Computed values

Q: What does r2SCAN+rVV10 give for bis(ethylcyclopentadienyl)ruthenium adsorbed on a full inhibitor layer of iodoethane (bound by EtI → C2H5* + I*; 1.7 per nm²) on pristine TiN(100) (1.78 nm² supercell)?
A: The shortest adsorbate–surface C–Ti distance (C of the adsorbate, Ti of the surface) is 2.65 angstrom, the height of the precursor Ru atom above the topmost heavy atom of the undisturbed layer is 1.7 angstrom and the adsorbate net charge from Bader analysis is 0.01 e.